Computed values

crystal & symmetry & system & theory & remark & result \\
\hline
ferroelectric LiNbO$_3$ & - & tantalum atom occupying a niobium lattice site & DD-RSH-CAM & - & d$_{min}$(Ta–O), q = +4 1.81 Å; Ta dopant offset from the lattice site at q = +4 0.23 Å; d$_{min}$(Ta–O), q = 0 1.88 Å; Ta dopant offset from the lattice site at q = 0 0.04 Å \\
gaseous [Al(nPr)3]2 & - & - & PBE0-D3(BJ) & - & electric dipole moment 0.13 D; orbital energy of the HOMO -6.73 eV; computed HOMO-LUMO energy gap 6.42 eV; zero-point vibrational correction 1476.1 kJ mol⁻¹; S° at T = 298 K 812 J/(mol K); strongest IR band position (harmonic) 3110 cm⁻¹ \\
clean W(110) surface & - & methoxo(methyl)bis(methylcyclopentadienyl)hafnium adsorbed on a full inhibitor layer of trimethoxy(propyl)silane (bound by Si(nPr)(OMe)3 → SiC5H13O2* + CH2O* + ½ H2; 2.0 per nm²), less one molecule per cell,, supercell area of 1.48 nm² & r2SCAN+rVV10 & not checked against measurements; the reference layer relaxed to a lower form & non-dissociative adsorption energy (negative if bound) -1.93 eV \\
gallium zinc oxide (amorphous, 1 Ga per 2 Zn) & - & O atom (bonded to 1 Ga and 2 Zn; 2.59 Å from the defect) at interstitial H (charge -1; as H on metal; nearest metals Ga at 1.5 Å, Zn at 2.2 Å, Zn at 2.3 Å, Zn at 2.9 Å and Zn at 3.4 Å) & r2SCAN & such values missed their lab check; a learned potential made the glass; usually not the lowest form at this charge & nuclear quadrupole coupling constant C_Q of ¹⁷O 4.50 MHz; electric-field-gradient (EFG) asymmetry η 0.54 \\
Al/Ta co-substituted anatase TiO$_2$ with 1 Al and 1 Ta on the Ti sublattice per 8 f.u. & - & lowest in energy of the arrangements tried, cell shape and volume relaxed & r2SCAN+rVV10 & this method missed its lab check; these methods wrongly put other TiO2 phases below rutile & energy relative to rutile -2.0 meV per formula unit \\
the aqueous cleavage of the Si-N bond of Si(OH)3-NH2 (a cluster model of silicon nitride) by acid hydrolysis with H3O⁺ & - & 2 further explicit waters, etchant at 1 mol/L, associative path & r2SCAN-D4/SMD//B3LYP-D4 & this method missed its lab check; ωB97M-V's Si-N barriers are far below those from measured etch rates & ΔG‡ at 25 °C (maximum rise in G from the reactants or any prior minimum) 26.8 kJ mol⁻¹; log10 of the pseudo-first-order Eyring rate constant per bond in s⁻¹ at 25 °C and 1 mol/L etchant 8.1 \\
an isolated pair of neutral Fe and Tc atoms & - & lowest electronic state found, positive if the Tc end is positive & scalar-relativistic r2SCAN & - & dipole moment with the atoms 1.2 Å apart 0.43 D; dipole moment with the atoms 1.3 Å apart 0.47 D; dipole moment with the atoms 1.4 Å apart 0.66 D; dipole moment with the atoms 1.5 Å apart 0.73 D; dipole moment with the atoms 1.6 Å apart 1.02 D; dipole moment with the atoms 1.8 Å apart 1.10 D \\
a-InGaZnO (In:Ga:Zn = 2:1:3) & - & O atom (bonded to 1 In, 2 Ga and 1 Zn; 2.85 Å from the defect) at an O vacancy holding one H (charge -1; as H on metal; the missing O was bonded to 2 In and 1 Zn; nearest metals Zn at 1.8 Å, In at 2.1 Å, In at 2.3 Å, In at 3.3 Å and In at 3.4 Å) & r2SCAN & not checked against measurements; a learned potential made the glass; metals trap two of the electrons, and in HSE06 such forms are almost never as stable as charge +1; includes a lasting rearrangement of the glass; without the cell's charged background, about 0.2 eV higher per unit of positive charge; with the core hole its sign may differ & O 1s BE shift (initial state only) vs. mean O BE of the defect-free film 0.59 eV; ΔE$_B$(O 1s, initial state) with respect to the same site in the defect-free cell 0.14 eV \\
CdTe & F-43m & sheared along [1-10] on (111), cell otherwise free to relax & r2SCAN & - & E$_{strain}$ at shear strain γ = 21% 46.5 meV atom⁻¹; E$_{strain}$ at shear strain γ = 24.5% 61.5 meV atom⁻¹; E$_{strain}$ at shear strain γ = 28% 77.6 meV atom⁻¹; E$_{strain}$ at shear strain γ = 31.5% 94.6 meV atom⁻¹; E$_{strain}$ at shear strain γ = 35% 112.1 meV atom⁻¹; E$_{strain}$ at shear strain γ = 38.5% 129.6 meV atom⁻¹ \\
gaseous SnMe3(O2CH) & - & name: (formato)trimethyltin & ωB97M-V//ωB97X-D3(BJ) & - & C 2p AO contribution to the ionized MO (vertical ionization) 50 %; O 2p AO contribution to the ionized MO (vertical ionization) 28 %; Sn 5p AO contribution to the ionized MO (vertical ionization) 10 %; H 1s AO contribution to the ionized MO (vertical ionization) 7 %; root-mean-square radius of the orbital emptied on vertical ionisation 2.4 Å \\
gaseous SbCl2(SH) & - & name: dichloro(sulfanyl)antimony & binary-encounter-Bethe (BEB) theory on Hartree-Fock orbitals with an ωB97M-V threshold & not checked against measurements & total electron-impact ionization cross section at 100 eV 13.1 Å²; total electron-impact ionization cross section at 200 eV 9.91 Å²; total electron-impact ionization cross section at 500 eV 5.57 Å²; total electron-impact ionization cross section at 1000 eV 3.31 Å² \\
reaction 7/3 Al(CH3CH(CH2)CH3)3(g) + 1/3 [CuI]3(g) → CuAl2(s) + 1/3 AlI3(g) + 7 CH3C(CH2)CH3(g) + 7/2 H2(g) & - & - & ωB97M(2) with measured sublimation enthalpies and rev-vdW-DF2's formation energy of the solid & the same calculation in ωB97M-V missed its lab check & ΔH(298 K) of reaction 3.88 eV \\
a-InGaZnO (In:Ga:Zn = 10:1:1) & - & In atom (bonded to 6 O; to 5 O without the defect; 2.72 Å from the defect) at interstitial H (charge +1; as a hydroxyl; nearest metals Zn at 2.2 Å, In at 2.5 Å, In at 2.6 Å, In at 2.7 Å and In at 2.9 Å) & HSE06 on r2SCAN geometries & such values missed their lab check, which had only other elements; a learned potential made the glass & ¹¹⁵In NMR quadrupolar coupling parameter C_Q -163 MHz \\
gas-phase reaction GaH2(OH) → GaH(OH) + H & - & - & ωB97M-V//PBE0-D3(BJ) & not checked against measurements & bond dissociation enthalpy (BDE) at 298 K 329.9 kJ mol⁻¹; Gibbs energy change on reaction at 298 K and 1 bar 295 kJ mol⁻¹; Gibbs energy change on reaction at 500 K and 1 bar 271 kJ mol⁻¹; Gibbs energy change on reaction at 700 K and 1 bar 247 kJ mol⁻¹ \\
TiSi$_2$ & Fddd & freestanding 1-nm-diameter nanowire oriented along the [001] direction, a shortest and c longest, Ti$_{16}$Si$_{32}$ per period, 48 atoms in total, 300 K, current parallel to the wire & r2SCAN & not checked against measurements; partly reconstructed from the ideal cut; magnetic here, unlike the bulk, perhaps spuriously; functionals differ widely on its moments; the k-mesh may miscount a channel & G$_{ball}$ 2.24 G₀; area-normalized ballistic conductance 0.221 ×10¹⁵ S/m²; ballistic conductance per unit area relative to bulk 0.412; σ/σ$_{bulk}$ in the constant relaxation time approximation with τ = τ$_{bulk}$ 0.118; majority-spin ballistic conductance fraction G$_{maj}$/(G$_{maj}$ + G$_{min}$) 56 % \\
gas-phase dissociative ionization e⁻ + Ir(acac)(C4H6) → Ir(acac)⁺ + 1,3-C4H6 + 2 e⁻ & - & acac: acetylacetonato, ligand: butadiene & ωB97M-V//ωB97X-D3(BJ) & not checked against measurements; includes a large, rough spin-orbit shift & thermochemical threshold E$_{th}$(0 K) 10.84 eV \\
Cu substituting for one Si atom at a depth of 5.3 Å in Si-terminated ZrSi$_2$(021) & - & axes c < a < b & r2SCAN+rVV10 on rescaled rev-vdW-DF2 geometries & the same calculation in rev-vdW-DF2 missed its lab check on pure metals & formation energy of substitutional Cu on the Si site (referenced to the elemental solids) 1.10 eV \\
vapor-phase ligand metathesis of SiHCl$_3$ with Zn(C$_2$H$_5$)$_2$ giving SiCl$_3$CH$_2$CH$_3$ and ZnH(C$_2$H$_5$) & - & - & PBE0-D3(BJ) on a saddle from the learned potential OrbMol-v2 & not checked against measurements; DFT didn't confirm this saddle & singlet TS electronic energy with respect to the isolated reactants 260.1 kJ mol⁻¹ \\
bare monoclinic HfO2(001) & - & ordered monolayer of the alcohol C8H18O (R-OH → RO* + H*, R = octyl, H* on a surface anion), 3.79 molecules per nm², 1 per cell & rev-vdW-DF2 & this kind of calculation missed its lab check; such changes were mostly too negative & coating-induced vacuum level shift without band bending -1.42 eV \\
gas-phase dissociation MeCpH → C5H5 (SMILES [C]1=CC=CC1) + CH3 & - & parent molecule: 1-methylcyclopentadiene & r2SCAN-D4//ωB97X-D3(BJ) & not checked against measurements & dissociation energy at 0 K 4.26 eV \\
clean Ir(111) surface & - & surface Ir atom (bonded to 9 Ir, and to Cl of the adsorbate; level with the adsorbate-free surface's top heavy atom; one of 3 alike) beside the adsorbed product of the step HfCl4 → HfCl3* + Cl*, adsorbed at an areal density of 0.98/nm² & PBEsol ΔSCF on r2SCAN+rVV10 geometries & its lab check passed, but had no case like this; the product may have lower forms & BE(Ir 4f7/2) relative to the Fermi edge with single-line experimental calibration 60.44 eV; iridium 4f7/2 core-electron binding energy shift (ΔCEBE) from the same level in the substrate -0.37 eV \\
α-AlF$_3$(01-12) with an added AlF$_3$ monomer & - & reaction Al* + 3 F* + 2 SiCl4(g) → AlFCl2(g) + 2 SiFCl3(g) at the added Al atom (originally bonded to 5 F), cell area 1.92 nm² & rev-vdW-DF2//r2SCAN+rVV10 & r2SCAN+rVV10 missed its lab check on which materials etch & total reaction energy per atom removed 2.37 eV \\
clean Ge-terminated Si(001)-(2×1) & - & reaction In (adatom) + Ge (top layer) → In (top layer) + Ge (adatom) (incorporation of an adatom), surface supercell of 2.36 nm² & RPBE//r2SCAN+rVV10 & not checked against measurements & incorporation energy, with negative values meaning that incorporation is favored 0.59 eV \\
gas-phase reaction MoO2F → MoO2 + F & - & - & a collision-limit estimate on ωB97M-V//PBE0-D3(BJ) with Lindemann falloff & not checked against measurements & decadic logarithm of the maximum rate coefficient in s⁻¹ at 300 °C in 100 Pa of N$_2$ -37.8 \\
gas-phase dissociative ionization e⁻ + InMe2(O2CH) → InMe2 + O2CH⁺ (rearranged) + 2 e⁻ & - & - & PBE0-D3(BJ)//ωB97X-D3(BJ) & not checked against measurements & thermochemical threshold E$_{th}$(0 K) 12.11 eV \\
W$_2$N & I4$_1$/amd & vacancy-assisted titanium migration, substituting for W, as a complex with a vacant W site & HSE06 on r2SCAN geometries & not checked against measurements; may be off by 1 eV or more, as the host rearranges round the W vacancy; the host's order may not be its lowest; a hybrid on so coarse a k-mesh is unreliable in a metal; activation energies built on it missed their lab check & migration barrier in all three dimensions 6.40 eV; highest saddle-point energy for solute jumps, relative to the most stable solute–vacancy pair 6.40 eV \\
wurtzite GaN alloyed with Yb at 4.17% of the cation sites & - & zero external stress, random alloy modelled by one Ga$_{46}$Yb$_2$N$_{48}$ SQS & r2SCAN+rVV10 & not checked against measurements & a-axis lattice constant 3.199 Å; lattice constant c 5.195 Å \\
indium zinc oxide (amorphous, 1 In per 3 Zn) & - & O atom (bonded to 2 In and 2 Zn; 3.79 Å from the defect) at interstitial H (charge +1; as a hydroxyl; nearest metals Zn at 2.2 Å, Zn at 2.3 Å, In at 2.7 Å, In at 2.8 Å and Zn at 2.9 Å) & HSE06 on r2SCAN geometries & such values missed their lab check; a learned potential made the glass & nuclear quadrupole coupling constant C_Q of ¹⁷O 3.44 MHz \\
fluorinated (010)-oriented beta-phase Ga$_2$O$_3$, fluorine areal density 11.6×10¹⁴ cm⁻² & - & ligand transfer F* + CCl4 → Cl* + CFCl3, which hands Cl to a top Ga atom (originally bonded to 3 F and 2 O), cell area 1.37 nm² & r2SCAN+rVV10 & the saddle may be that of another motion; the surface is metastable, as it has a lower form & ZPE correction to the activation energy from the adsorbed state 0.00 eV; zero-point contribution to the energy of the transition state above the separated reactants 0.02 eV \\
isolated neutral O–Rh atom pair & - & pair energy minus the sum of the isolated-atom energies, lowest state found & scalar-relativistic r2SCAN & not checked against measurements & E$_{int}$ at R = 1 Å 36.93 eV; E$_{int}$ at R = 1.1 Å 19.50 eV; E$_{int}$ at R = 1.2 Å 8.726 eV; E$_{int}$ at R = 1.3 Å 2.211 eV; E$_{int}$ at R = 1.4 Å -1.536 eV; E$_{int}$ at R = 1.5 Å -3.501 eV \\
the gas-phase dissociative ionization e⁻ + SeS2 → SeS⁺ + S + 2 e⁻ & - & - & CCSD(T)//ωB97X-D3(BJ) & not checked against measurements & thermochemical threshold E$_{th}$(0 K) 11.36 eV \\
single Li atom on freestanding 1T-SnS$_2$ monolayer with one S vacancy in the top S layer & - & - & RPBE on r2SCAN+rVV10 geometries & not checked against measurements & energy barrier for penetration through the sheet from above, measured from the landing site 1.11 eV; bottom-to-top penetration barrier (E$_b$) from the as-landed adsorbed state 1.75 eV \\